PtAl<sub>2</sub> (space group Fm-3m), fluorite structure, (111)[11-2] shear, other stress components relaxed; RPBE (remark: not checked against measurements; in r2SCAN an instability sets in before the peak); engineering shear strain at the peak stress: 31.5 %
Ni<sub>2</sub>Si (space group Pnma), Co<sub>2</sub>Si-type, b < a < c, (101)[010] shear, all other stress components relaxed; RPBE (remark: not checked against measurements); engineering shear strain at the peak stress: 18.8 %
GaP (space group F-43m), under (111)[1-10] shear, all other stress components relaxed; DFT-PBEsol (remark: not checked against measurements); engineering shear strain at the peak stress: 28 %
ZrN (space group Fm-3m), under (110)[001] shear, all other stress components relaxed; DFT-PBEsol (remark: not checked against measurements; in r2SCAN an instability sets in before the peak); engineering shear strain at the peak stress: 40.9 %
Pt2Si (space group I4/mmm), in shear on (011) along [11-1], other stresses relaxed; DFT-r2SCAN (remark: not checked against measurements; the crystal gives way abruptly); engineering shear strain at the peak stress: 5.2 %
RuSi (space group Pm-3m), in shear on (123) along [11-1], other stresses relaxed; DFT-r2SCAN (remark: not checked against measurements; in r2SCAN an instability sets in before the peak); engineering shear strain at the peak stress: 24.5 %
NiAl3 (space group Pnma), cementite-type structure, axes c < a < b, in shear on (010) along [001], other stresses relaxed; DFT-PBEsol (remark: not checked against measurements); engineering shear strain at the peak stress: 17.5 %